Computed values

Rb2Sn3Cl8 (space group C2/m) by r2SCAN+rVV10 -> distance between the nearest tin and chlorine atoms 2.66 Å, distance between the nearest rubidium and chlorine atoms 3.23 Å
Pd12AuIn3 (space group P4/mmm) by r2SCAN -> distance between the nearest palladium and gold atoms 2.80 Å, nearest-neighbour Pd–Pd distance 2.80 Å, distance between the nearest palladium and indium atoms 2.81 Å
MnRhIrO6 (space group P-31c) by r2SCAN+U -> distance between the nearest iridium and oxygen atoms 1.95 Å, distance between the nearest rhodium and oxygen atoms 1.98 Å, distance between the nearest manganese and oxygen atoms 2.06 Å
C14H14O3P2S (space group P-1) by r2SCAN+rVV10 -> distance between the nearest carbon and hydrogen atoms 1.08 Å, nearest-neighbour C–C distance 1.39 Å, distance between the nearest phosphorus and oxygen atoms 1.48 Å, distance between the nearest carbon and sulfur atoms 1.81 Å
La2ZnIn8 (space group P4/mmm) by r2SCAN -> distance between the nearest zinc and indium atoms 2.86 Å, nearest-neighbour In–In distance 3.04 Å, distance between the nearest lanthanum and indium atoms 3.32 Å
La3Ir2In3 (space group P-62m) by r2SCAN -> distance between the nearest iridium and indium atoms 3.02 Å, distance between the nearest lanthanum and iridium atoms 3.06 Å
YSnS (space group P4/nmm) by r2SCAN -> distance between the nearest yttrium and sulfur atoms 2.77 Å, nearest-neighbour Sn–Sn distance 2.82 Å
Ba5Zn2(BO3)4F2 (space group C2/c) by r2SCAN -> distance between the nearest boron and oxygen atoms 1.37 Å, distance between the nearest zinc and oxygen atoms 1.91 Å, distance between the nearest barium and fluorine atoms 2.60 Å, distance between the nearest barium and oxygen atoms 2.68 Å
Ni5Pt4 (space group C2/m) by r2SCAN -> distance between the nearest nickel and platinum atoms 2.55 Å
CuAu2Sn4 (space group C2/m) by r2SCAN -> distance between the nearest copper and gold atoms 2.68 Å, distance between the nearest copper and tin atoms 2.71 Å
K2TiF6 (space group P-3m1) by r2SCAN -> distance between the nearest titanium and fluorine atoms 1.87 Å, distance between the nearest potassium and fluorine atoms 2.79 Å
Cs3KRe2O8 (space group C2/m) by r2SCAN -> distance between the nearest rhenium and oxygen atoms 1.76 Å, distance between the nearest potassium and oxygen atoms 2.71 Å, distance between the nearest cesium and oxygen atoms 2.89 Å
C12H6N4O2Zn (space group Pc) by r2SCAN+rVV10 -> distance between the nearest carbon and hydrogen atoms 1.08 Å, distance between the nearest carbon and oxygen atoms 1.27 Å, nearest-neighbour N–N distance 1.29 Å, distance between the nearest carbon and nitrogen atoms 1.34 Å, nearest-neighbour C–C distance 1.37 Å, distance between the nearest zinc and oxygen atoms 1.95 Å
PtGe4 (space group P4/nbm) by r2SCAN -> distance between the nearest platinum and germanium atoms 2.60 Å
BaSrFe4O8 (space group P-31m) by r2SCAN+U -> distance between the nearest iron and oxygen atoms 1.85 Å, distance between the nearest strontium and oxygen atoms 2.51 Å, distance between the nearest barium and oxygen atoms 2.99 Å
VWB2 (space group Amm2) by r2SCAN -> nearest-neighbour B–B distance 1.82 Å, distance between the nearest vanadium and boron atoms 2.26 Å, distance between the nearest tungsten and boron atoms 2.29 Å